{"formula": "ruthenium complex Ru(cyclo-CCHCHCHCH)(C2H5)(CO)2 adsorbed on the (0001) face of Ru", "xc": "rev-vdW-DF2", "remark": "this method missed its lab check; a ligand is bound by another atom than usual", "energy of formation from Ru(s), CH4(g), H2O(g) and H2(g) [eV]": 7.39}
{"formula": "interstitial H in loosely packed, low-density amorphous InGaZnO4 (5.24 g/cm³)", "case": "mean of 6 sites, hydroxyl O bonded to 2 In + 1 Zn, E_F = E_CBM, relative to ½H2", "xc": "HSE06 hybrid DFT", "remark": "a learned potential made the glass; not checked against measurements", "E_f (q = +1) [eV]": -0.78}